DFT results

We ran HISS on a sheet of Hf2PtS3Se3 in Cm (1 layer) and found that its average electron effective mass is 0.37 mₑ.
We ran HSEsol+SOC on SrReO3 in C2/m and found that its average electron effective mass is 1.79 mₑ.
We ran HSE06+D3(BJ) on ordered In$_{0.5}$Ga$_{0.5}$Te$_{0.25}$Se$_{0.5}$S$_{0.25}$ in Pm, monoclinic and found that its average electron effective mass is 0.20 mₑ.
We ran MVS on Pb3Sn2Se2Te3 in C2/m (remark: doubtful) and found that its average electron effective mass is 0.17 mₑ.